{"compound": "CsTlTe", "space_group": "P3m1, no. 156", "system": "mercury substituting for thallium, 1 in 9", "method": "evGW0@r²SCAN", "calculated energy gap between occupied and unoccupied states [eV]": 1.122}
{"compound": "In3AlAs2Sb2", "space_group": "R3m, no. 160", "system": "gallium substituting for indium (next to 1 As and 3 Sb), 1 in 12", "method": "LDA", "calculated energy gap between occupied and unoccupied states [eV]": 0.000}